Calculated properties

r²SCAN run on Ni5GaSe8 (space group F-43m) finished: Curie–Weiss temperature = -137 K, spin-wave exchange stiffness D = 1080 meV Å², exchange stiffness = 4.9 pJ/m
r²SCAN run on YTiIrO6 (space group C2/c) finished: Curie–Weiss temperature = 7.1 K, velocity of the slowest spin waves = 1.9 km/s
r²SCAN run on Sc3Co2 (space group P-3m1) (remark: The state that began with all its spins parallel has lost its moments, and lies 17 meV per spin above this order in r2SCAN, which is far less than parallel spins do in the model. So its spins don't follow the model, and none of these values can be relied on) finished: Curie–Weiss temperature = 73 K
r²SCAN run on Sc2TiZn3 (space group P4/mmm) finished: Curie–Weiss temperature = -64 K
r²SCAN run on Ba2CeFeO6 (space group Fm-3m) finished: Curie–Weiss temperature = 283 K
r²SCAN run on NiRuTeO6 (space group P-31c) finished: Curie–Weiss temperature = 68 K
r2SCAN+U run on Na3Sr2EuBiAs2 (space group Amm2) finished: Curie–Weiss temperature = -1.6 K
r²SCAN run on ScTi2Nb (space group P4/mmm) finished: Curie–Weiss temperature = 585 K
r²SCAN run on CaMnN3 (space group Cmcm) finished: Curie–Weiss temperature = 50 K
r²SCAN run on BaYCo4O7 (Y-114) (space group Cmc21) finished: Curie–Weiss temperature = -358 K; vs expt.: BaYCo4O7 (trigonal, P31c): Curie-Weiss temperature = -500 K (single crystal, approximate; Curie-Weiss fit above 313 K, oxygen-stoichiometric, magnetic susceptibility)
r²SCAN run on InVF2 (space group R-3m) finished: Curie–Weiss temperature = -124 K
r²SCAN run on Ba2FeO4 (space group I4/mmm) finished: Curie–Weiss temperature = 514 K
r2SCAN+U run on Eu2ThH8 (space group Immm) finished: Curie–Weiss temperature = 31 K
r²SCAN run on ZrCoSi (space group Cmcm) (remark: The state that began with all its spins parallel has lost its moments, and lies 4.2 meV per spin above this order in r2SCAN, which is far less than parallel spins do in the model. So its spins don't follow the model, and none of these values can be relied on) finished: Curie–Weiss temperature = -205 K
r²SCAN run on Zr3FeN (space group Cmcm) finished: Curie–Weiss temperature = -251 K
r²SCAN run on Sr2CuIrO6 (space group I4/m) finished: Curie–Weiss temperature = -115 K
r2SCAN+U run on CaEu2AsBr3 (space group P4/mmm) finished: Curie–Weiss temperature = -13 K
r²SCAN run on Hf2RuGa2 (space group P4/mbm) finished: Curie–Weiss temperature = 126 K
r²SCAN run on Y4ScAl2 (space group R-3m) finished: Curie–Weiss temperature = 203 K
r²SCAN run on WFeP (space group Pnma) finished: Curie–Weiss temperature = 15 K
r²SCAN run on Tl3CoCl6 (space group Cmc21) finished: Curie–Weiss temperature = 40 K
r²SCAN run on HfZrFeRu (space group F-43m) finished: Curie–Weiss temperature = 20 K
r²SCAN run on MnWO4 (manganese(II) tungstate) (space group I-4m2) finished: Curie–Weiss temperature = -82 K; vs expt.: MnWO4 (P2/c): Curie-Weiss temperature = -71.5 K (magnetic susceptibility)
r²SCAN run on VPd5Zn (space group P4/mmm) finished: Curie–Weiss temperature = -145 K